Calculated properties

r²SCAN+rVV10 predicts that a C atom (in C2H5S; bonded to 3 H and C) of the adsorbed product of the step OH* + EtSH → SEt* + H2O on amorphous SiO2 with 4.1 OH per nm² (coverage 0.69 per nm²) (remark: one small patch, and a learned potential made the glass; the surface is metastable, as it has a lower form; the product may have lower forms) has a d(C–H) of 1.09 angstrom, an interatomic distance between bonded C atoms of 1.52 angstrom and a height h above the top non-H atom of the adsorbate-free slab of 1.0 angstrom.